MACE-MPA-0 (machine-learned potential) gives L10 AuCu (remark: without LO-TO splitting) a highest optical phonon frequency at Γ of 186 1/cm.